According to HSE06, a Sn-for-Ga substitution (SnGa) in HfZr2Ga2 (No. 127) (1 in 12) has an energy of substitution of 0.04 eV.

At the PBEsol level, Br substituting for Te in Ca2TeCl2 (P-3m1) (1 in 6) shows an energy of substitution of 0.60 eV.

According to PBEsol, a W-for-Ta substitution (WTa) in Ta2CoAl3 (No. 166) (1 in 8) has a density of states within about 0.4 eV of the Fermi energy of 0.708 states/eV per atom.

According to WC, neutral F at an interstitial site (F_i) in NaFeAlH6 (No. 149) (72-atom cell) has a computed largest eigenvalue gap in the neighborhood of the Fermi level of 1.138 eV and a computed E_LUMO − E_HOMO of 0.000 eV.